Simulation summary

orthorhombic ordered SrNi2Mg1.5Zn1.5 [Cmmm]
functional: PET-OMat-S (machine-learned potential)
Debye temperature (elastic): 309.6 K